VAlO3 in P21/m
functional: LDA
remark: not the ground state
maximum atom-resolved spin moment: 2.123 μ_B

trigonal Na6Ag6Mn6Te11S in P31m, no. 157
functional: LDA+U
remark: not the ground state
maximum atom-resolved spin moment: 4.512 μ_B